Computed values

[ωB97M-V//ωB97X-D3(BJ)] gaseous AlMe2(NH3), name: amminedimethylaluminium: Al 3p character of the vertically ionized orbital = 47 %, Al 3s character of the vertically ionized orbital = 24 %, C 2p character of the vertically ionized orbital = 8 %, H 1s character of the vertically ionized orbital = 8 %, ionized-orbital character not attributable to occupied free-atom shells (vertical ionization) = 9 %, r_rms of the orbital vacated on vertical ionisation = 1.9 Å
[HISS] a Si dangling bond (backed by two Si and one Ge) near the interface of nitrided SiO2 on Si0.75Ge0.25(110) strained to Si, 1.0 Å into the Si0.75Ge0.25 from interface 2 (remark: one site in one model; the same calculation in HSE06 failed its lab check on Si and SiC): ε(0/-1) − E_VBM, Si₀.₇₅Ge₀.₂₅ = 0.97 eV
[r2SCAN meta-GGA] Cu₂Al₃ (P-3m1), Cu interstitial (Cuᵢ) (remark: not checked against measurements): migration volume in the basal plane = 4.2 Å^3, harmonic TST attempt frequency (Vineyard) for basal-plane hops = 4.5 THz, modulus of the saddle-point imaginary phonon frequency for migration perpendicular to the c axis = 1.7 THz
[r2SCAN+rVV10//rev-vdW-DF2] C₂H₆ adsorbed on the N termination of epsilon-TaN(10-11) (remark: the same calculation in rev-vdW-DF2 missed its lab check): adsorption energy ΔE_ads (exothermic negative) = -0.69 eV, energy of formation from CH₄(g) and H₂(g) = 0.11 eV
[DD-RSH-CAM] CuAu-ordered GaAlAs2 (P-4m2), interstitial Cr, an ordered alloy (remark: this charge state isn't settled): nearest-neighbour Cr–As distance, charge state +1 = 2.55 Å
[r2SCAN-D4//ωB97X-D3(BJ)] the gas-phase dissociative ionization e⁻ + GeMe2(OMe)2 → GeMe2(OMe) + OCH3⁺ (rearranged) + 2 e⁻ (remark: not checked against measurements): thermochemical reaction threshold ΔE(0 K) = 11.20 eV
[r2SCAN meta-GGA] SiO₂ (P3₁21), α-quartz, uniaxial compression along [0001], all other stress components relaxed (remark: not checked against measurements; approximate; only a few wavevectors were tested): true stress at the onset of the first instability (elastic) = 13.1 GPa, compressive engineering strain at first instability = 12.1 %
[r2SCAN meta-GGA] low-density a-InGaZnO₄ (ρ = 5.24 g/cm³), O atom (bonded to 1 In and 3 Zn; 3.17 Å from the defect) at an O vacancy holding one H (charge -1; as H on metal; the missing O was bonded to 2 Ga and 1 Zn; nearest metals Ga at 2.0 Å, Ga at 2.2 Å, In at 2.6 Å, Zn at 2.6 Å and Ga at 3.3 Å) (remark: not checked against measurements; a learned potential made the glass; it may ionize in a larger cell; metals trap two of the electrons, and in HSE06 such forms are almost never as stable as charge +1; without the cell's charged background, about 0.2 eV higher per unit of positive charge; with the core hole its sign may differ): initial-state O 1s core-level binding energy shift relative to the O average in the defect-free film = 0.38 eV, initial-state ΔBE(O 1s) vs. the same atom without the defect = -0.14 eV
[transition-state theory on optB88-vdW//r2SCAN+rVV10] dimerized Si(100)-(2×1) slab bearing one NH₂ per dimer along one side of the row and one H per dimer along the other, reaction NH2* + aniline → NHPh* + NH3, 1.18 nm² supercell, gas pressure 10 Pa (remark: r2SCAN+rVV10 missed its lab check on sticking probabilities; with estimated vibrations): log10 of the net turnover frequency in s⁻¹ at 150 °C, neglecting competing reactions = -9.3, log10 of the net turnover frequency in s⁻¹ at 250 °C, neglecting competing reactions = -7.8, log10 of the net turnover frequency in s⁻¹ at 350 °C, neglecting competing reactions = -6.8, log10 of the net turnover frequency in s⁻¹ at 450 °C, neglecting competing reactions = -6.0
[PBE0-D3(BJ)//ωB97X-D3(BJ)] ionizing electron collision with gas-phase CH₃CF=CH₂ that yields the CH₃CCH₂ cation, a neutral F atom and 2 free electrons, parent molecule: 2-fluoropropene: thermochemical reaction threshold ΔE(0 K) = 12.74 eV
[DFT (PBEsol)] wurtzite AlN with Zn on 16.7% of the cation sites and Zr on 16.7% of the cation sites, (0001) film at +2% biaxial strain, one quasi-random Al32Zn8Zr8N48 cell (remark: the same calculation in r2SCAN+rVV10 missed its lab check): high-frequency dielectric constant perpendicular to the c axis = 5.78, ε∞ parallel to c = 6.04
[DD-PBE0] substitutional F on the O site in amorphous In-Zn-O (In:Zn = 1:2) (remark: a learned potential made the glass; not checked against measurements; the sites that gave a value needn't be typical): standard deviation σ of the site-resolved reaction energies for filling oxygen vacancies of charge 0 from ½F₂ to give defects of charge +1 with the Fermi level at the bottom of the conduction band = 0.42 eV